Simulation summary

| Formula | Space group | Case | Theory | Remark | Hole mass (harmonic mean over directions) [m_e] |
|---|---|---|---|---|---|
| hexagonal Sc$_{2}$GaAlO$_{6}$ | P-6m2 | - | GLLB-SC | - | 1.250 |
| cubic silver tantalate (AgTaO$_{3}$) | Pm-3m | -1% (001) biaxial strain | DFT-r2SCAN | doubtful | 1.596 |